Calculated properties

At the r2SCAN+D4 level, SrCdZnAs2 (strontium cadmium zinc arsenide) (P3m1) (+3% biaxial strain parallel to (0001), zero out-of-plane strain) shows an E(ε) − E(0) of 17.78 meV/atom and a mean in-plane stress σ∥ (positive = tensile) of 3.658 GPa. According to PET-OMat-S (machine-learned potential), Cu2InGaSe4 (copper indium gallium selenide) (I-4) (shear strain of +1.5% between the [001] and [100] directions) has an E(ε) − E(0) of 0.533 meV/atom and a tangential stress of 0.486 GPa. At the GGA-PBEsol level, antiferrodistortive strontium titanium trioxide (shear strain of +1.5% between the [110] and [001] directions) shows an E(ε) − E(0) of 0.756 meV/atom and a tangential stress of 1.476 GPa. According to GGA-PBEsol, Na2Li3F5 (I4/mmm) (+3% biaxial strain in the (001) plane) has an E(ε) − E(0) of 5.842 meV/atom and a mean in-plane stress σ∥ (positive = tensile) of 2.859 GPa. At the CHGNet 0.3.0 (machine-learned potential) level, Ni3In2Bi2 (C2/m) (+4.5% biaxial strain in the (100) plane, other dimensions held) shows an E(ε) − E(0) of 33.96 meV/atom and a mean in-plane stress σ∥ (positive = tensile) of 5.360 GPa. At the PET-OMAD-S (machine-learned potential) level, ZrGeSi2O8 (C2/m) (biaxial ε∥ = +1.6%, (001) plane) shows an E(ε) − E(0) of 5.815 meV/atom and a mean in-plane stress σ∥ (positive = tensile) of 6.166 GPa. According to r²SCAN, SiGe7 (Cm) (+2% biaxial strain parallel to (010), zero out-of-plane strain) has an E(ε) − E(0) of 9.714 meV/atom and a mean in-plane stress σ∥ (positive = tensile) of 3.572 GPa. At the PET-OMAD-S (machine-learned potential) level, IrSi2 (iridium silicide) (Fm-3m) (+2.4% [001] uniaxial strain, lateral dimensions fixed) shows an E(ε) − E(0) of 5.409 meV/atom and a stress along the uniaxial loading direction (positive for tension) of 4.814 GPa.